Calculated properties

We ran DFT (r2SCAN) on the (001) surface of MnGaSe3 (Pnma) (ending in Se over Se and Mn) and found that its tensile surface stress averaged over directions is 0.7 N/m.
When the (0 0 1) surface plane of LuPt2Si2 (P4/nmm) (top layer Pt, then 2 Si and, on the other side, top layer Lu, then Si) is calculated with DFT (r2SCAN), the mean surface energy is 1.89 J/m² and the mean tensile surface stress averaged over directions is 1.1 N/m.
We ran r²SCAN+rVV10 on a learned potential's paths on S migration by the interstitial mechanism in CsErS2 (P63/mmc) (path: the easiest) and found that its migration barrier is 0.39 eV.
We ran r²SCAN with HSE06 band edges on V_{O} in Y3ONS2 (C2/m) (remark: further charges may be stable) and found that its zero phonon line (hole capture at charge +1) is 1.97 eV, its relaxation energy (hole capture at charge +1) is 0.72 eV, its mean phonon energy (hole capture at charge +1) is 41 meV, its lower bound on the Huang Rhys factor (hole capture at charge +1) is 17.8, its classical barrier to nonradiative capture (hole capture at charge +1) is 0.54 eV and its emission peak if radiative (hole capture at charge +1) is 1.25 eV.
We ran r²SCAN with HSE06 band edges on C on O's site in BaBPO5 (P3221) (site 6c at 0.14 0.32 0.96) and found that its unpaired electrons (charge +2) is 0.00, its unpaired electrons (charge +1) is 1, its unpaired electrons (charge 0) is 0.00, its unpaired electrons (charge -1) is 1 and its unpaired electrons (charge -2) is 0.00.
When Mg migration by the interstitial mechanism in In2O3 (Ia-3) (bixbyite, charge +2) is calculated with DFT (r2SCAN), the migration barrier (in all three dimensions) is 1.16 eV.
We ran r²SCAN+rVV10 on the (100) surface of ReOF4 (C2/c) (ending in half a plane of F over F, 2 F, Re, OF, Re and OF) and found that its outer atoms move out from slab middle (F) is -0.03 Å.
When the (Be_{C}–P_{C}) defect complex in C (Fd-3m) is calculated with DFT (r2SCAN), the lowest energy found relative to the nearest pair (charge -1, 2.52 Å apart) is -0.45 eV, the lowest energy found relative to the nearest pair (charge -1, 2.95 Å apart) is 0.13 eV and the lowest energy found relative to the nearest pair (charge -1, 3.56 Å apart) is 0.49 eV.
When the (101) surface of CePdSb2 (P4/nmm) (ending in Sb over PdSb) is calculated with DFT (r2SCAN), the work function is 4.47 eV.
We ran r²SCAN with HSE06 band edges on Ag2GeS3 (Cmc21) and found that its p type limit above valence band is -0.20 eV.
We ran hybrid DFT (HSE06) on C on Sb's site in SrCuSb (P63/mmc) and found that its transition level above valence band (0/-1) is 0.00 eV and its transition level below conduction band (0/-1) is 0.40 eV.
When H_{i} in Rb2Mg5As4 (Cmcm) (in the growth that favours it most) is calculated with r²SCAN+rVV10 with HSE06 band edges, the formation energy with Fermi level in mid gap is 1.73 eV.